Simulation summary

amorphous In-Ga-Zn-O (In:Ga:Zn = 1:1:2), Zn atom (neighbours O at 1.93, 1.96, 2.00 and 2.02 Å; nearest metal Zn at 2.92 Å; 3.73 Å from the defect) at interstitial H (charge +1; as a hydroxyl; nearest metals Zn at 2.2 Å, Zn at 2.4 Å, Zn at 2.5 Å, Ga at 2.5 Å and In at 2.7 Å) by LAK on r2SCAN geometries (remark: such values missed their lab check; a learned potential made the glass) -> zinc-67 quadrupolar coupling C_Q -19.5 MHz, EFG tensor asymmetry 0.89